Simulation summary

## Co₂Si [No. 62], randomly located cobalt vacancy defects (V_Co), 6.2 per 100 lattice sites, i.e. 9% of the Co sublattice, ferromagnetic initialization
PBEsol results
typical Si–Si nearest-neighbor distance: 2.96 angstrom
typical nearest-neighbor distance from Si to Co: 2.25 angstrom
typical Co–Co nearest-neighbor distance: 2.43 angstrom